Calculated properties

| formula | space group | case | method | remark | κ<sub>L</sub> at 200 K [W m⁻¹ K⁻¹] | κ<sub>L</sub> at 400 K [W m⁻¹ K⁻¹] | κ<sub>L</sub> at 600 K [W m⁻¹ K⁻¹] |
|---|---|---|---|---|---|---|---|
| wurtzite GaN | P63mc | Sb on Ga's site, charge +1, 1 unpaired electron, no free-carrier scattering, 1e20 defects/cm³, averaged over directions | r2SCAN + T-matrix and Boltzmann transport | this method missed its lab check on dopants that give free carriers; the defect's scattering is probably a little low; leaves out scattering by the defect's spin or reorientation | 77.3 | 58.8 | 46.8 |
| 3C-silicon carbide | - | Na dopant on a C site, 1E20 defects/cm3, defect charge +2 e, 1 unpaired e⁻, Na relaxed away from the ideal site, free-carrier scattering not included | r2SCAN + T-matrix and Boltzmann transport | this method missed its lab check on dopants that give free carriers; the defect's scattering is probably a little low; leaves out scattering by the defect's spin or reorientation; rough, as an atom is too loosely held to be harmonic | 200 | 132 | 100 |
| m-zirconium oxide | - | vacancy on O's site, fourfold-coordinated O site, neutral, defect concentration 1×10²⁰ cm⁻³, directionally averaged | PBEsol (partly with r2SCAN force constants) + T-matrix and Boltzmann transport | the same calculation in r2SCAN missed its lab check; the host's anharmonic force constants fit less well than usual; a lower structure may have been missed; this charge state may not be the stable one | 16.3 | 7.66 | 5.28 |
| tetragonal germanium oxide | - | Mg at an interstitial site, defect charge +2, conc. 1E20 cm-3, w/o free-carrier scattering, directional avg. | HSE06 (partly with r2SCAN force constants) + T-matrix and Boltzmann transport | the same calculation in r2SCAN missed its lab check on dopants that give free carriers; the defect's scattering is probably a little low | 49.7 | 25.8 | 17.9 |
| wurtzite indium(III) nitride | P6<sub>3</sub>mc, No. 186 | As dopant on a N site, direction-averaged, at a neutral defect density of 1e20 cm^-3 | HSE06 (partly with r2SCAN force constants) + T-matrix and Boltzmann transport | the same calculation in r2SCAN missed its lab check | 88.3 | 49.5 | 34.5 |
| bixbyite indium sesquioxide | Ia-3, No. 206 | Pt dopant on an In site, In site of S<sub>6</sub> symmetry, charge state +2, 1 unpaired electrons, carrier scattering excluded, 1×10^20 cm^-3 defects | r2SCAN + T-matrix and Boltzmann transport | this method missed its lab check on dopants that give free carriers; the defect's scattering is probably a little low; leaves out scattering by the defect's spin or reorientation; sensitive to a small gap between the defect's levels | 20.1 | 9.08 | 6.11 |
| rutile stannic oxide | - | Cu dopant on a Sn site, charge state -1, 2 unpaired electrons, free-carrier scattering neglected, defect concentration 1 × 10²⁰ cm⁻³, directionally averaged | PBEsol (partly with r2SCAN force constants) + T-matrix and Boltzmann transport | the same calculation in r2SCAN missed its lab check on dopants that give free carriers; the defect's scattering is probably a little low; leaves out scattering by the defect's spin or reorientation | 50.2 | 23.9 | 15.6 |
| β-gallia | - | Nb dopant on a Ga site, octahedral Ga site, charge state +1, 1 unpaired electron, no phonon–free-carrier scattering, 1×10²⁰ cm⁻³, direction-averaged | HSE06 (partly with r2SCAN force constants) + T-matrix and Boltzmann transport | the same calculation in r2SCAN missed its lab check on dopants that give free carriers; the defect's scattering is probably a little low; leaves out scattering by the defect's spin or reorientation | 24.3 | 11.0 | 7.28 |
| zinc-blende gallium antimonide | - | H at an interstitial site, charge state +1, free-carrier scattering neglected, defect concentration 1 × 10²⁰ cm⁻³ | PBEsol (partly with r2SCAN force constants) + T-matrix and Boltzmann transport | the same calculation in r2SCAN missed its lab check on dopants that give free carriers; the defect's scattering is probably a little low; the host's gap nearly or wholly closes in this functional; rough, as an atom is too loosely held to be harmonic | 25.1 | 13.5 | 8.99 |
| zinc-blende indium(III) phosphide | F-43m, No. 216 | C at an interstitial site, 1×10^20 uncharged defects per cm³, each with 2 unpaired electrons | r2SCAN + T-matrix and Boltzmann transport | this method missed its lab check; leaves out scattering by the defect's spin or reorientation; rough, as an atom is too loosely held to be harmonic | 32.0 | 18.0 | 12.6 |
| indium gallium zinc oxide | R3m, No. 160 | Ag dopant on an In site, direction-averaged, ordered cell, neutral charge state with 2 unpaired electrons, n<sub>def</sub> = 1×10^20 cm^-3 | r2SCAN + T-matrix and Boltzmann transport | this method missed its lab check; leaves out scattering by the defect's spin or reorientation; the change in the bonds probably reaches beyond the atoms calculated; the real, disordered material conducts heat much less well | 39.0 | 16.2 | 10.1 |
| c-boron nitride | - | Zr dopant on a B site, 1 × 10²⁰ cm⁻³ neutral defects, each with 1 unpaired spin | PBEsol (partly with r2SCAN force constants) + T-matrix and Boltzmann transport | the same calculation in r2SCAN missed its lab check; leaves out scattering by the defect's spin or reorientation; from a small supercell, whose images affect the defect strongly; the force constants are rough; sensitive to a small gap between the defect's levels | 298 | 249 | 225 |